* orthorhombic Ta2BiBaN5 [Amm2, no. 38]: r²SCAN formation energy -0.8 eV/atom
* K5Na3S4 [I-42m]: r²SCAN formation energy -1.2 eV/atom
* tetragonal Fe2AcP2 [I4/mmm, no. 139]: r²SCAN+rVV10 formation energy -0.9 eV/atom
* β-HfNI: r²SCAN+rVV10 formation energy -1.6 eV/atom
* monoclinic AuLiO2 [C2/m, no. 12]: PBE formation energy -0.8 eV/atom
* rhombohedral LuBr3 [R-3, no. 148]: HSE06+D3 formation energy -2.0 eV/atom
* AlOF [Pmmn]: r²SCAN formation energy -3.5 eV/atom
* hexagonal MnTiLiH6 [P6_3mc, no. 186], no spin: r²SCAN formation energy -0.3 eV/atom
* PbCu2Pd4O8 [I4/mmm]: r²SCAN formation energy -0.8 eV/atom
* Tl4Sb2Te5 [R-3m]: r²SCAN+rVV10 formation energy -0.2 eV/atom
* LiCaAuC4 [C2]: r²SCAN formation energy 0.2 eV/atom
* orthorhombic Al4Ga5Pd2Th3 [Immm, no. 71]: r²SCAN formation energy -0.7 eV/atom